DFT results

Q: What does rev-vdW-DF2 give for the band of the Si-H stretch of SiH bonded to three Si (5 modes per cell) at the reacting site before the step Si-H* + Hf(NEtMe)4 → Si-Hf(NEtMe)3* + HNEtMe on H-terminated Si(111) (one H per surface Si atom) (supercell cross-section 1.2 nm²) (remark: not checked against measurements)?
A: The out-of-plane IR intensity per cell is 76 km/mol.